Simulation summary

La2Pd5Ge2 in P4/mmm by r2SCAN -> shear elastic modulus 36 GPa, elastic modulus 97 GPa
W7MoS16 in P-6m2 by HSE06+D3 -> theoretical electronic band gap 1.3 eV